Computed values

Q: What does SevenNet-l3i5 (machine-learned potential) give for Pb2SnTiO6 (space group P4/mmm)?
A: The lowest optical-branch frequency at the BZ center (negative for an imaginary mode) is -203.0 cm-1.

Task: estimate the DFT-LDA result for GaAlPSb (space group Pmm2, no. 25).
Answer: lowest optical-branch frequency at the BZ center (negative for an imaginary mode) 72.90 cm-1

Q: What does rev-vdW-DF2 give for an ultrathin sheet of PtTe?
A: The lowest optical-branch frequency at the BZ center (negative for an imaginary mode) is 88.86 cm-1.

Task: estimate the DFT (PBE) result for SnSi$_2$Ge$_3$ (space group I$\bar{4}$m2, no. 119) (+3% biaxial strain in (001), no Poisson relaxation).
Answer: lowest optical-branch frequency at the BZ center (negative for an imaginary mode) 65.28 cm-1

Task: estimate the r2SCAN+rVV10 result for HfSiS (space group P4/nmm, no. 129) (constrained to the HfSiSe lattice).
Answer: lowest optical-branch frequency at the BZ center (negative for an imaginary mode) 92.25 cm-1

Task: estimate the DFT (PBEsol) result for MnCd$_2$Al (space group Fm$\bar{3}$m, no. 225).
Answer: lowest optical-branch frequency at the BZ center (negative for an imaginary mode) 113.0 cm-1

Q: What does DFT (PBEsol) give for an ultrathin sheet of stannous selenide (ε$_{biax}$ = +1% in plane)?
A: The lowest optical-branch frequency at the BZ center (negative for an imaginary mode) is 32.07 cm-1.

Task: estimate the SevenNet-l3i5 (machine-learned potential) result for Pt$_3$PdSi$_4$ (space group Pm, no. 6).
Answer: lowest optical-branch frequency at the BZ center (negative for an imaginary mode) -34.72 cm-1